Calculated properties

compound & symmetry & theory & result \\
\hline
BaLaAlO$_4$ & P2$_1$2$_1$2$_1$ & HSE06 hybrid DFT & theoretical least direct gap 6.07 eV \\
ZnBe$_2$S$_3$ & Fdd2 & HSE06 hybrid DFT & theoretical least direct gap 4.08 eV \\
rock-salt LaN & Fm-3m & HSE06 hybrid DFT & theoretical least direct gap 0.79 eV \\
LuZn2Hf2F15 & C222 & PBE0 & theoretical least direct gap 9.53 eV; density 4.46 g/cm³; energy above competing phases 18 meV/atom \\